First-principles data

1. GaN, calcium–cadmium complex (CaGa–CdGa), charge -1, spin 1/2, about Cs symmetry, nucleus: Ga with 4 N at 1.94 to 1.96 Å, 3.34 Å from the atom with the most spin: DD-PBE0 on HSE06 geometries e²qQ/h for ⁶⁹Ga 3.99 MHz, N↑ − N↓ in the atom's Voronoi cell -0.002 electrons